DFT results

With HSE06, we obtain for CdS (P42/mnm) a calculated bandgap of 2.30 eV. Experiment gives CdS (P63mc) a band gap of 2.4 eV (295 K).

With LDA, we obtain for Cd3Mg2S3Te2 (R3m) (remark: doubtful: it includes the strain energy of another functional's geometry) a heat of formation of -0.75 eV per atom.

With rVV10, we obtain for HfSnS2Se2 (Cm) (remark: doubtful: it relaxed to a cell whose proportions differ from the given one's by over 8%) a density of states within about 0.4 eV of the Fermi energy of 0.265 states/eV per atom and a highest zone-center phonon frequency of the computed cell of 303.6 cm⁻¹.

Calculations on Ga2LaSb (P4/mmm) with MACE-MPA-0 (machine-learned potential) yield a lowest zone-center optical phonon frequency (negative if imaginary) of -28.05 cm⁻¹.